[HISS] BaCuBi (I41md), (110) surface, 5.0 Å film: valence band maximum below the vacuum level = 3.85 eV